- SrRh4In2Ge4 (space group I-42m): DFT (r2SCAN) average partial charge on strontium by Bader partitioning 1.39 e, average partial charge on rhodium by Bader partitioning -0.74 e, average partial charge on indium by Bader partitioning 0.54 e, average partial charge on germanium by Bader partitioning 0.13 e
- Cu(C3H4O3N)2·2H2O (space group P-1): r2SCAN+rVV10 average partial charge on nitrogen by Bader partitioning -0.66 e, average partial charge on hydrogen by Bader partitioning 0.36 e, average partial charge on copper by Bader partitioning 1.23 e, average partial charge on carbon by Bader partitioning 0.79 e, average partial charge on oxygen by Bader partitioning -1.12 e
- Ni2PtZn (space group I-4m2): DFT (r2SCAN) average partial charge on nickel by Bader partitioning 0.16 e, average partial charge on platinum by Bader partitioning -0.83 e, average partial charge on zinc by Bader partitioning 0.51 e
- MnNiSb4 (space group P2/m): DFT (r2SCAN) average partial charge on manganese by Bader partitioning 0.53 e, average partial charge on nickel by Bader partitioning -0.25 e, average partial charge on antimony by Bader partitioning -0.07 e